DFT results

Compound & Space group & Functional & Remark & Result \\
\hline
Y$_{3}$GaO$_{6}$ & Cmc2$_{1}$, No. 36 & r2SCAN & - & V/N 13.3 Å^3/atom \\
cubic Cu(100) on orthorhombic Ca$_{2}$Si(001) & - & r²SCAN+rVV10 & this method failed a lab check: work of separation & work per unit area to separate the interface into two free surfaces 1.98 J/m^2 \\
Os on top of BAs(001) & - & r2SCAN & - & interfacial energy 1.73 J/m^2 \\
cubic HfW$_{2}$(111) on rhombohedral La$_{4}$Ti$_{3}$O$_{12}$(0001) & - & r²SCAN+rVV10 with HSE06 band edges & this method failed a lab check: a barrier's change between two metals on one substrate & n-SBH 0.514 eV; p-SBH 3.98 eV \\
1T-TaS$_{2}$/SnS$_{2}$ monolayer contact & - & r²SCAN+rVV10 & - & unrelaxed separation energy per unit area 0.243 J/m^2; monolayer–substrate separation 3.30 Å; WF of the contact 5.19 eV; change in vacuum level upon adsorption of the 2D material 0.0910 eV \\
hexagonal C(0001) on tetragonal SrCu$_{2}$O$_{2}$(101) & - & r²SCAN+rVV10 & this method failed a lab check: work of separation & work per unit area to separate the interface into two free surfaces 0.413 J/m^2 \\
cubic NaBr(100)/hexagonal Na$_{3}$P(0001) heterointerface & - & r²SCAN+rVV10 with HSE06 band edges & - & band offset VBM(NaBr) − VBM(Na$_{3}$P) -3.38 eV; band offset CBM(NaBr) − CBM(Na$_{3}$P) 0.804 eV \\
Fm-3m TaN(100) on Pnma PtSi(100) & - & r²SCAN+rVV10 & - & work per unit area to separate the interface into two free surfaces 3.14 J/m^2; minimum distance across the interface d$_{min}$ 2.52 Å; work function of TaN minus that of PtSi -1.79 eV \\
cubic TaN(100) on trigonal Mg$_{3}$Sb$_{2}$(0001), fit 2 & - & r²SCAN+rVV10 with HSE06 band edges & this method failed a lab check: a barrier's change between two metals on one substrate & n-SBH -0.261 eV; p-SBH 0.778 eV \\
orthorhombic TlAgTe(001) on cubic InP(111)B & - & r²SCAN+rVV10 & - & work per unit area to separate the interface into two free surfaces 0.724 J/m^2; minimum distance across the interface d$_{min}$ 2.41 Å; interface dipole -0.611 eV \\
Im-3m Fe(110) on Fm-3m PbSe(110) & - & r²SCAN+rVV10 & this method failed a lab check: work of separation & work per unit area to separate the interface into two free surfaces 1.91 J/m^2 \\
cubic BaSe(100) on hexagonal AlN(11$\bar{2}$0) & - & r²SCAN+rVV10 & - & work per unit area to separate the interface into two free surfaces 0.599 J/m^2; minimum distance across the interface d$_{min}$ 2.65 Å; interface dipole -1.00 eV \\